Simulation summary

Crystal  Symmetry  Case  Method  Result
PdPtSTe  Pmm2  -  DFT-LDA  volume 21.6 Å³/atom
ferberite (iron tungstate)  No. 13  spins alternating (001) planes  LAK  calculated band gap 0.00 eV